With MACE-MPA-0 (machine-learned potential), we obtain for Ga6Al2NAs7 in P3m1 a volume of 22.1 Å³ per atom.